Simulation summary

MnGaICl₄ [C2/m, monoclinic] | HSE06 hybrid DFT | theoretical minimum direct band gap 3.86 eV | bandgap calculated with spin–orbit coupling (SOC) 3.61 eV
NaAl(CN₂)₂ [Pbcn, orthorhombic] | HSE06 hybrid DFT | theoretical minimum direct band gap 4.95 eV | bandgap calculated with spin–orbit coupling (SOC) 4.95 eV
DyPtSb [F-43m] | HSE06 hybrid DFT (remark: 4f levels left out) | theoretical minimum direct band gap 0.77 eV
iron indium selenide (FeIn₂Se₄) [I4̄, tetragonal] | HSE06 hybrid DFT | theoretical minimum direct band gap 2.14 eV
Sn3GeO5 [P21] | HSE06 hybrid DFT | theoretical minimum direct band gap 2.64 eV | bandgap calculated with spin–orbit coupling (SOC) 2.30 eV | theoretical min. direct gap (incl. SOC) 2.61 eV
Sr(BF₄)Br [Pmn2₁, orthorhombic] | HSE06 hybrid DFT | theoretical minimum direct band gap 6.24 eV | bandgap calculated with spin–orbit coupling (SOC) 6.08 eV
rubidium holmium selenide (RbHoSe₄) [P4/nbm, tetragonal] | HSE06 hybrid DFT (remark: 4f levels left out) | theoretical minimum direct band gap 2.09 eV
francium palladium telluride (Fr₂Pd₃Te₄) [Fmmm, orthorhombic] | HSE06 hybrid DFT | theoretical minimum direct band gap 1.50 eV | bandgap calculated with spin–orbit coupling (SOC) 1.19 eV | theoretical min. direct gap (incl. SOC) 1.46 eV
PtSnO4 [Cmmm] | HSE06 hybrid DFT | theoretical minimum direct band gap 1.44 eV | bandgap calculated with spin–orbit coupling (SOC) 1.64 eV | theoretical min. direct gap (incl. SOC) 1.64 eV
ordered Cd₀.₅Zn₀.₅SnSb₂ [I4̄, tetragonal] | HSE06 hybrid DFT | theoretical minimum direct band gap 0.36 eV | bandgap calculated with spin–orbit coupling (SOC) 0.10 eV | theoretical min. direct gap (incl. SOC) 0.10 eV
Ba₃MgRuIrO₉ [P3̄m1, trigonal] | HSE06 hybrid DFT | theoretical minimum direct band gap 1.33 eV
RbVO(P₂O₇) [P2₁/c, monoclinic] | HSE06 hybrid DFT | theoretical minimum direct band gap 3.49 eV | bandgap calculated with spin–orbit coupling (SOC) 3.49 eV